DFT results

Within ωB97X-D3(BJ), gaseous PbF4 (name: lead tetrafluoride) is found to have a distance from central Pb to ligand F of 1.972 Å, a smallest angle subtended at lead by two bonded fluorine atoms of 109 ° and a largest ∠F–Pb–F of 110 °.